Calculated properties

1. Cd6SSe2Te3 in P3m1, trigonal: PET-OMat-S (machine-learned potential) bulk modulus 40 GPa
2. TiMoCN in P3m1, trigonal: PET-MAD-S 1.6 (machine-learned potential) bulk modulus 267 GPa
3. RuO2 in P42/mnm: GFN1-xTB (tight binding) bulk modulus 172 GPa [lab value: bulk modulus 270 GPa (rutile, K' assumed 4)]
4. GaInN2 in R-3m, rhombohedral: DFT-PBE bulk modulus 178 GPa
5. InGa3Se2S2 in P3m1, trigonal: PBE+D3(BJ) bulk modulus 31 GPa
6. spinel CdY2Se4: PET-OMat-S (machine-learned potential) bulk modulus 51 GPa
7. NbWCo4 in F-43m, cubic: PET-OMat-S (machine-learned potential) bulk modulus 227 GPa
8. CoPtCuNi in P4mm: PET-OMat-S (machine-learned potential) bulk modulus 186 GPa
9. Al4PAsSb2 in P3m1: PET-MAD-S 1.6 (machine-learned potential) bulk modulus 61 GPa
10. Se in P3121: DFT-PBE (remark: doubtful: it relaxed to a cell whose proportions differ from the given one's by over 8%) bulk modulus 10 GPa [lab value: bulk modulus 8.3 GPa (298 K)]
11. Ti2MoFe in P2/m, monoclinic: MACE-MPA-0 (machine-learned potential) bulk modulus 183 GPa
12. IrCu in P-6m2, hexagonal: PET-OMat-S (machine-learned potential) bulk modulus 222 GPa
13. BaMoO3 in Pm-3m, cubic, with the lattice vectors of BaPbO3: DFT-PBE bulk modulus 51 GPa
14. ZnMgFeH6 in F-43m: MACE-MPA-0+D3(BJ) (machine-learned potential) bulk modulus 131 GPa
15. Al2NP in P3m1, trigonal: DFT-PBE bulk modulus 111 GPa
16. In4Ga3N7 in R3m, rhombohedral: PET-OMat-S (machine-learned potential) bulk modulus 133 GPa
17. fcc Cu: DFT-PBE bulk modulus 139 GPa [lab value: bulk modulus 137 GPa (300 K)]
18. HfZrGe2O8 in Cm, monoclinic: SevenNet-l3i5 (machine-learned potential) bulk modulus 163 GPa
19. rutile GeO2: DFT-PBE (remark: doubtful) bulk modulus 202 GPa [lab value: bulk modulus 259 GPa (tetragonal)]
20. Na in I4/mmm: DFT (LDA) bulk modulus 9 GPa [lab value: Na (Im-3m): bulk modulus 6.6 GPa (single crystal, 299 K, from single-crystal elastic constants)]
21. HgMg2SeTe2 in I-4m2, tetragonal, with the lattice vectors of HgCd2SeTe2: WC bulk modulus 42 GPa
22. Ru2Au2CdGe in P-6m2, hexagonal: MACE-MPA-0 (machine-learned potential) bulk modulus 156 GPa
23. Al2PAs in R3m, rhombohedral: SevenNet-l3i5 (machine-learned potential) bulk modulus 76 GPa
24. Zr2TaNb2N5 in R3m: PET-MAD-S 1.6 (machine-learned potential) bulk modulus 232 GPa